First-principles data

We ran B2GP-PLYP-D3(BJ)//ωB97X-D3(BJ) on gaseous Mo(NMe2)3⁺ (triplet, cation of: tris(dimethylamido)molybdenum) (remark: a ground state's spin is unsure) and found that its triplet-to-singlet electronic energy change is 0.05 eV. We ran B2GP-PLYP-D3(BJ)//ωB97X-D3(BJ) on gaseous TaI3 (name: tantalum triiodide) (remark: the singlet is spin-contaminated, so the true gap may differ much; a ground state's spin is unsure) and found that its triplet-to-singlet electronic energy change is 0.13 eV. We ran ωB97M-V//ωB97X-D3(BJ) on gaseous IrO4⁻ (triplet, anion of: iridium tetroxide) (remark: the singlet is spin-contaminated, so the true gap is probably about twice this) and found that its triplet-to-singlet electronic energy change is 0.20 eV. We ran PBE0-D3(BJ)//ωB97X-D3(BJ) on gaseous IrMeF2 (name: difluoro(methyl)iridium) (remark: the singlet is spin-contaminated, so the true gap is probably about twice this) and found that its triplet-to-singlet electronic energy change is 0.35 eV. We ran B2GP-PLYP-D3(BJ)//ωB97X-D3(BJ) on gaseous WH2Cl2 (name: dichlorodihydridotungsten) (remark: the singlet is spin-contaminated, so the true gap is probably about twice this) and found that its triplet-to-singlet electronic energy change is 0.28 eV. We ran PBE0-D3(BJ)//ωB97X-D3(BJ) on gaseous Nb(O)H2⁻ (triplet, anion of: dihydridooxoniobium) (remark: the singlet is spin-contaminated, so the true gap is probably about twice this) and found that its triplet-to-singlet electronic energy change is 0.24 eV. When gaseous ReOF (name: fluorooxorhenium) is calculated with ωB97M-V//ωB97X-D3(BJ) (remark: the singlet is spin-contaminated, so the true gap is probably about twice this), the triplet-to-singlet electronic energy change is 0.39 eV. When gaseous Ti(NEt2)⁻ (triplet, anion of: (diethylamido)titanium) is calculated with ωB97M-V//ωB97X-D3(BJ) (remark: the singlet is spin-contaminated, so the true gap is probably about twice this), the triplet-to-singlet electronic energy change is 0.48 eV. When gaseous Zr(NEtMe)⁻ (triplet, anion of: (ethylmethylamido)zirconium) is calculated with PBE0-D3(BJ)//ωB97X-D3(BJ) (remark: the singlet is spin-contaminated, so the true gap is probably about twice this), the triplet-to-singlet electronic energy change is 0.20 eV. When gaseous Nb(O)Me2⁻ (triplet, anion of: dimethyloxoniobium) is calculated with PBE0-D3(BJ)//ωB97X-D3(BJ) (remark: a ground state's spin is unsure), the triplet-to-singlet electronic energy change is 0.17 eV. We ran r²SCAN-D4//ωB97X-D3(BJ) on gaseous In(PH3)⁻ (triplet, anion of: (phosphine)indium) (remark: the singlet is spin-contaminated, so the true gap is probably about twice this) and found that its triplet-to-singlet electronic energy change is 0.11 eV. We ran B2GP-PLYP-D3(BJ)//ωB97X-D3(BJ) on gaseous Cu(acac)2⁺ (triplet, cation of: bis(acetylacetonato)copper) (remark: the singlet is spin-contaminated, so the true gap is probably about twice this; a ground state's spin is unsure) and found that its triplet-to-singlet electronic energy change is 0.02 eV. We ran r²SCAN-D4//ωB97X-D3(BJ) on gaseous Ti(OiPr)⁺ (triplet, cation of: isopropoxotitanium) (remark: the singlet is spin-contaminated, so the true gap is probably about twice this) and found that its triplet-to-singlet electronic energy change is 0.46 eV. When gaseous NiH⁻ (triplet, anion of: nickel monohydride) is calculated with r²SCAN-D4//ωB97X-D3(BJ) (remark: the singlet is spin-contaminated, so the true gap is probably about twice this; a ground state's spin is unsure), the triplet-to-singlet electronic energy change is 0.20 eV. When gaseous WBr3⁺ (triplet, cation of: tungsten tribromide) is calculated with B2GP-PLYP-D3(BJ)//ωB97X-D3(BJ) (remark: the singlet is spin-contaminated, so the true gap may differ much; a ground state's spin is unsure), the triplet-to-singlet electronic energy change is 0.08 eV. We ran PBE0-D3(BJ)//ωB97X-D3(BJ) on gaseous RuF2(CO) (name: carbonyldifluororuthenium) (remark: the singlet is spin-contaminated, so the true gap may differ much) and found that its triplet-to-singlet electronic energy change is 0.25 eV. We ran B2GP-PLYP-D3(BJ)//ωB97X-D3(BJ) on gaseous Ni(EtCp)⁻ (triplet, anion of: (ethylcyclopentadienyl)nickel) (remark: the singlet is spin-contaminated, so the true gap is probably about twice this; a ground state's spin is unsure) and found that its triplet-to-singlet electronic energy change is 0.12 eV. We ran PBE0-D3(BJ)//ωB97X-D3(BJ) on gaseous RhMeCl⁺ (triplet, cation of: chloro(methyl)rhodium) (remark: the singlet is spin-contaminated, so the true gap is probably about twice this) and found that its triplet-to-singlet electronic energy change is 0.27 eV. We ran PBE0-D3(BJ)//ωB97X-D3(BJ) on gaseous Ni(dmap)⁻ (triplet, anion of: (1-dimethylamino-2-propoxo)nickel) (remark: the singlet is spin-contaminated, so the true gap is probably about twice this; a ground state's spin is unsure) and found that its triplet-to-singlet electronic energy change is 0.19 eV. When gaseous Ge(OEt)⁻ (triplet, anion of: ethoxogermanium) is calculated with B2GP-PLYP-D3(BJ)//ωB97X-D3(BJ) (remark: the singlet is spin-contaminated, so the true gap is probably about twice this), the triplet-to-singlet electronic energy change is 0.20 eV. We ran PBE0-D3(BJ)//ωB97X-D3(BJ) on gaseous RhOF2⁻ (triplet, anion of: difluorooxorhodium) (remark: the singlet is spin-contaminated, so the true gap is probably about twice this) and found that its triplet-to-singlet electronic energy change is 0.26 eV. When gaseous MeCp⁺ (triplet, cation of: methylcyclopentadienyl radical) is calculated with r²SCAN-D4//ωB97X-D3(BJ) (remark: the singlet is spin-contaminated, so the true gap may differ much; a ground state's spin is unsure), the triplet-to-singlet electronic energy change is 0.09 eV. When gaseous SbOF2⁺ (triplet, cation of: difluorooxoantimony) is calculated with r²SCAN-D4//ωB97X-D3(BJ) (remark: a ground state's spin is unsure), the triplet-to-singlet electronic energy change is -0.13 eV. When gaseous Hf(EtCp)⁻ (triplet, anion of: (ethylcyclopentadienyl)hafnium) is calculated with PBE0-D3(BJ)//ωB97X-D3(BJ) (remark: a ground state's spin is unsure), the triplet-to-singlet electronic energy change is 0.27 eV.